DFT results

formula  symmetry  system  functional  remark  result  experimental value
Ti3NbB3O13  R3  -  r2SCAN  -  total (electronic + ionic) dielectric constant 16.8  -
magnesium manganese selenide MgMnSe₂  P4̄m2, #115  temperature: 300  Boltzmann equation in the hybrid HSE06  without scattering by spins  HSE06-BTE ⟨κ_l⟩ at 300 K 15.36 W/m-K; κ_L along the lowest-κ_L direction (HSE06, 300 K) 15.2 W/m-K; highest-to-lowest directional ratio of lattice thermal conductivity κ_l at 300 K obtained by solving the BTE with HSE06 1.03  -
lanthanum gadolinium oxide LaGdO₃  Pna2₁, #33  -  r2SCAN  without LO-TO splitting  maximum zone-center phonon frequency (no LO-TO splitting) 581 cm^-1  -
AlMo(BO₃)₂  R3̄, #148  temperature: 300, mass of: Al, mass: 96.0  Boltzmann equation in r²SCAN+U, with Al's mass set to 96  -  mean phonon Γ/ω at 300 K (r2SCAN+U BTE, atomic mass of one species altered) 0.73 %; coherence fraction κ_C/κ_L at 300 K (r2SCAN+U, BTE, one element's mass changed) 0.97 %; 4ph share of the total scattering rate of heat-carrying phonons at 300 K (r2SCAN+U phonon BTE, mass substitution on one element) 2.0 %; mean free path Λ_50 at which the normalised cumulative κ_lat reaches 0.5 (r²SCAN+U BTE, one element's mass modified, T = 300 K) 95.2 nm  -
Sc₇O₂N₅  P1̄, #2  -  r2SCAN  -  bulk modulus K 207 GPa  -
cesium rubidium lead germanide Cs₃RbPb₂Ge₂  C2, #5  -  r²SCAN+rVV10  -  ΔH_f -0.33 eV per atom  -
Tl₅SrTiVS₈  P2₁2₁2, #18  -  r²SCAN+rVV10  -  ΔH_f -1.03 eV per atom  -
SiC  P6₃/mmc, #194  -  r²SCANh  -  total (electronic + ionic) dielectric constant 9.4  SiC (α, P63mc): static permittivity = 9.7 (298 K)